Simulation summary

* CoNiSi [Pnma], Mo on the Co site, 1 in 8: DFT-PBEsol substitution energy 1.13 eV
* ScMoO2 [R-3m]: DFT-r2SCAN density of states within about 0.2 eV of the Fermi level 0.486 states/eV per atom, mean Fermi velocity 4.602 10⁵ m/s
* K2CdSbH [P21/m], (100) surface, 14.1 Å film: DFT-HSE06 ionization potential 2.21 eV
* Mg₃Pd₄In₂ [P3̄m1], Ga on the In site, 1 in 8: DFT-r2SCAN substitution energy -0.01 eV
* Hf₂SnSe₆ [P3̄1m], free-standing 2D crystal, 4 layers: TASK electron affinity 5.39 eV
* Hf₄TaNbSe₆Te₆ [P1]: HSE06+D3(BJ) calculated band gap 0.00 eV
* wurtzite-stannite copper zinc tin sulphide, Se on the S site (site 1 of 3), 1 in 16: DFT-PBEsol substitution energy 0.32 eV
* alpha-osmium tetraphosphide, neutral interstitial Li atom, 30-atom cell: DFT-r2SCAN largest shift of a host atom 0.263 Å
* Co₃Si₄ [C2/m]: RPA@r2SCAN formation energy -0.17 eV per atom
* 2H-barium nickel trioxide, Cd on the Ni site, 1 in 6: DFT-PBEsol (remark: doubtful: the moment doesn't fit the electron count, so bands are partly filled on this k-mesh) net spin moment of the cell 1.851 μB, largest spin moment on one atom 0.173 μB
* WMo₃P₆As₂ [Cm], neutral antisite W on the As sublattice (next to 3 Mo and 1 P), 36-atom cell: DFT-r2SCAN density of states within about 0.4 eV of the Fermi level 0.241 states/eV per atom
* InSb₅Te₉ [P31m]: rev-vdW-DF2 volume 33.1 Å³ per atom
* rock-salt scandium monosulphide, Zn on the Sc site, 12.5% Zn: HISS density of states within about 0.4 eV of the Fermi level 0.485 states/eV per atom
* Y₂RuCo [Fm3̄m], (110) slab, 7.1 Å film: PBEsol+SOC net magnetic moment 0.25 μB per atom
* AgZnVO₄ [I4̄], (100) slab, 5.1 Å film: DFT-HSE06 electron affinity 3.94 eV
* Ba₂PtPd, (100)-oriented slab, about 11 Å thick (on the ordered crystal's own axes), with Ni for the outermost Pd: DFT-PBEsol density of states within about 0.2 eV of the Fermi level 0.480 states/eV per atom
* HfNH [F-43m], (110) surface, 7.0 Å film: PET-OMAD-S+D3(BJ) (machine-learned potential) surface energy 2.21 J/m²
* Y₂ScRh₃ [P4/mmm], (101) slab, 9.4 Å film: DFT-r2SCAN work function 3.02 eV
* Nb6WRh [I4/mmm], Pt substituting for Rh, 1 in 4: DFT-r2SCAN lattice constant a 4.592 Å, lattice constant c 13.06 Å, mean distance from the doped site to its 8 nearest neighbours 2.817 Å, change in volume per atom 0.274 %
* Sr₃Zn₃Cd₂InGa₆ [C2]: SOGGA11 (remark: doubtful: it includes the strain energy of another functional's geometry) energy of mixing from SrZnInGa2 and SrZnCdGa2 in the Imm2 structure -0.305 meV/atom
* MgHf2C [R-3m], B substituting for C, 1 in 13: DFT (LDA) density of states within about 0.4 eV of the Fermi level 0.469 states/eV per atom
* SrZnOTe [P6₃mc]: HISS calculated band gap 3.20 eV
* Na₃LaCl₆ [R3̄], (112̄0) slab, 7.0 Å film: DFT-HSE06 calculated smallest direct gap 6.236 eV
* Cs₂ReFBr₅ [I4mm], (100) slab, 3.7 Å film: r2SCAN+D3(BJ) (remark: not the ground state) largest spin moment on one atom 1.611 μB
* A15 Cr₃Ge, Cu on the Ge site, 1 in 8: DFT-HSE06 density of states within about 0.4 eV of the Fermi level 0.539 states/eV per atom
* Ca3Ga2Ge2 [Immm], (010) surface, 11.1 Å film: DFT (LDA) work function 3.51 eV
* Li₂In₂STe₃ [C2], Sb on the Te site (site 1 of 2), 1 in 12: DFT-PBEsol net spin moment of the cell 1 μB, largest spin moment on one atom 0.332 μB
* AuAsO4 [I-4]: DFT-PBEsol lowest optical phonon at the zone centre (negative if imaginary) 168.1 cm⁻¹, mean electronic relative permittivity 5.078, long-wavelength refractive index (mean over directions) 2.253, birefringence (extraordinary less ordinary index) -0.544
* Ga₅AlP₂Sb₄ [P1], neutral vacancy on the Ga sublattice (site 2 of 3), 24-atom cell, from the pure elements: DFT-PBEsol formation energy 2.48 eV
* LuAgTe₂ [P3̄m1]: DFT-HSE06 calculated smallest direct gap 2.122 eV
* RuCo2Al3 [P4/mmm]: DFT-HSE06 density of states within about 0.4 eV of the Fermi level 0.227 states/eV per atom
* Cu2SnCl6 [R-3]: vdW-DF-cx elastic constant C33 27.33 GPa, elastic constant C44 8.11 GPa, Poisson's ratio (Hill average) 0.275